Formula; Symmetry; Functional; Calculated density [g/cm³]; Formation energy with respect to competing phases [meV atom⁻¹]; Cohesive energy Ec [eV per atom]; experiment
ZnAs2; P21/c; r²SCAN+rVV10; 5.19; -73; 2.80; density 4.94 g/cm³ (monoclinic)
CaPbSe2; P4/mmm; r²SCAN+rVV10; 6.09; 16; 4.17; -